Crystal & Symmetry & System & Functional & Electronic DOS in a window of about ±0.2 eV centered on the Fermi energy [states/eV per atom] & Spin polarisation of the electronic states near the Fermi level [%] & Largest single-site spin moment (m_max) [μB] & E(ε) − E(0) [meV atom⁻¹] & Mean in-plane stress σ∥ (positive = tensile) [GPa] \\
\hline
MgVBr6 & #148 & ε_biax = +1.5% in the (0001) plane & DFT (PBEsol) & 0.620 & 99.98 & 1.206 & 1.574 & 0.662 \\